zircon-type ZrSiO4, substitutional phosphorus on the silicon site, Cs-symmetric defect, net charge -1; RPBE at r2SCAN's lattice; mean distance from P to 3 O neighbours (for the defect's P) 1.593 Å